Sr2ZnI6 (P-31m) was studied in r²SCAN, where its theoretical band gap equals 2.89 eV. PbSnSe₃ (#62) was studied in G0W0 with spin-orbit coupling, where its theoretical band gap equals 1.14 eV. ZnAl₂Si₂ (#51) was studied in r²SCAN, where its density equals 3.35 g/cm³. YMo2N5 (Cmcm) was studied in r²SCAN, where its density equals 6.75 g/cm³, its cohesive energy equals 5.83 eV/atom and its states at Fermi level equals 0.015 per eV per atom. Within r²SCAN, TiPtCu2 (I-4m2) is found to have a magnetic moment of 0.00 μB/atom. LaCo₂As₃ (#57) was studied in r2SCAN+rVV10, where its formation energy equals -0.65 eV/atom. Within r2SCAN+U, Mg₆Ni₄Mn₅O₂₀ (#5) is found to have a density of 4.51 g/cm³ and an energy above competing phases of 15 meV/atom. hcp W was studied in r²SCAN, where its magnetic moment equals 0.00 μB/atom. Within r2SCAN+rVV10, InBi (#186) is found to have a bulk modulus of 38 GPa. Within G₀W₀@r2SCAN, before the exciton, CaBe(CO₃)₂ (#5) is found to have a theoretical band gap by G0W0, before the exciton of 8.97 eV. Within r²SCAN, PtAgC (#147) is found to have a formation energy of -0.01 eV/atom. Within r2SCAN+rVV10, Fr₄SrCdPo₄ (#23) is found to have a volume of 52.3 Å³/atom. Li₁₁Cr₃Ti₄O₁₈ (#12) was studied in r2SCAN+U, where its volume equals 8.8 Å³/atom. Ca₃CSe (#44) was studied in r²SCAN, where its formation energy equals -0.85 eV/atom. Fe₃(OH)₉·H₂O (#4) was studied in r2SCAN+U+rVV10, where its magnetic moment equals 0.00 μB/atom. Sr₃Sc₃Sb₄ (#12) was studied in r²SCAN, where its volume equals 31.1 Å³/atom. Cs₂O(2 1 0) (#225) was studied in r²SCAN (remark: perhaps lowered by a distortion), where its surface energy equals 0.19 J/m2. Within r2SCAN+rVV10, Ti3NbP5 (P-3m1) is found to have a formation energy of -1.11 eV/atom. Within the RPA on formation and cohesion (on r2SCAN's orbitals), Ni3GaAl (C2/m) is found to have a formation energy by the RPA of -0.46 eV per atom and a cohesive energy by the RPA of 4.20 eV per atom. Within r²SCAN, Ag₃Mn(NO₃)F₆ (#1) is found to have a density of 5.22 g/cm³, an energy above competing phases of 1 meV/atom and a cohesive energy of 3.59 eV/atom. NiIn₂O₅ (#14) was studied in r2SCAN+U, where its magnetisation equals 0.00 T. Within r2SCAN+U, Cu₄FeGa₃Rh₂O₁₁ (#156) is found to have a volume of 11.3 Å³/atom. SrPbLa₂Ni₂Ru₂O₁₂ (#2) was studied in r²SCAN, where its volume equals 12.1 Å³/atom. Fe₇Al (#200) was studied in r²SCAN, where its density equals 7.15 g/cm³, its energy above competing phases equals 101 meV/atom, its cohesive energy equals 4.53 eV/atom and its states at Fermi level equals 0.68 per eV per atom.